{"compound": "ZnSe (F-43m) at a substitutional Na doping level of 3.4×10²⁰ cm⁻³ (Zn-site dopant fraction x = 1.56%)", "system": "regularly spaced neutral dopants, constrained to the pristine r2SCAN cell, no SO coupling", "method": "TASK on r²SCAN geometries", "remark": "not checked against measurements", "E_VBM − EF (pristine host, rigid bands, equal hole concentration) [eV]": 0.092, "DOS at the Fermi level in the rigid-band approximation (undoped host, same hole density) [per eV per cm³]": 5.7e+21}
{"compound": "SiGe:Be (F-43m, [Be] = 1.5×10²¹ cm⁻³, 6.25% of the Si sublattice)", "system": "chemically ordered alloy, periodic neutral impurities, r2SCAN lattice of the undoped host, spin-orbit coupling neglected", "method": "HSE06 on r²SCAN geometries", "remark": "not checked against measurements", "Fermi energy measured down from the top of the valence band in the dopant-free host with as many holes and a uniform neutralizing background [eV]": 0.686}
{"compound": "BAs (F-43m) with Be on 3.12% of the B sites (1.1×10²¹ cm⁻³)", "system": "periodic array of neutral dopants, at the undoped r2SCAN lattice, no spin-orbit coupling", "method": "LAK on r²SCAN geometries", "remark": "not checked against measurements", "Fermi energy measured down from the top of the valence band in the dopant-free host with as many holes and a uniform neutralizing background [eV]": 0.385}
{"compound": "GaP (F-43m) at a substitutional C doping level of 3.9×10²⁰ cm⁻³ (P-site dopant fraction x = 1.56%)", "system": "regularly spaced neutral dopants, constrained to the pristine r2SCAN cell, no SO coupling", "method": "DFT-r2SCAN", "remark": "not checked against measurements", "EV − EF [eV]": 0.134, "height of the conduction-band minimum (CBM) above the Fermi energy [eV]": 1.984}
{"compound": "InAlP₂ (P-4m2) with a substitutional Be concentration of 6.8×10²⁰/cm³ (6.25% of Al lattice sites)", "system": "chemically ordered alloy, periodic neutral impurities, r2SCAN lattice of the undoped host, spin-orbit coupling neglected", "method": "HSE06 on r²SCAN geometries", "remark": "not checked against measurements", "Fermi energy measured down from the top of the valence band in the dopant-free host with as many holes and a uniform neutralizing background [eV]": 0.233}
{"compound": "GaSb:Zn (F-43m, [Zn] = 1.1×10²¹ cm⁻³, 6.25% of the Ga sublattice)", "system": "ordered neutral dopants, r2SCAN+rVV10 lattice parameters of the pristine host, spin-orbit coupling neglected", "method": "LAK on r²SCAN geometries", "remark": "not checked against measurements", "EV − EF [eV]": 0.375, "height of the conduction-band minimum (CBM) above the Fermi energy [eV]": 1.125}
{"compound": "AlAs (F-43m) with Zn on 6.25% of the Al sites (1.4×10²¹ cm⁻³)", "system": "periodic array of neutral dopants, at the undoped r2SCAN lattice, no spin-orbit coupling", "method": "LAK on r²SCAN geometries", "remark": "not checked against measurements", "EV − EF [eV]": 0.200, "height of the conduction-band minimum (CBM) above the Fermi energy [eV]": 2.298}
{"compound": "InAlP₂ (space group P-4m2) with 12.5% of the In atoms replaced by Zn (1.4×10²¹ cm⁻³)", "system": "chemically ordered alloy, periodic neutral impurities, r2SCAN lattice of the undoped host, spin-orbit coupling neglected", "method": "LAK on r²SCAN geometries", "remark": "not checked against measurements", "EV − EF [eV]": 0.261, "height of the conduction-band minimum (CBM) above the Fermi energy [eV]": 2.579}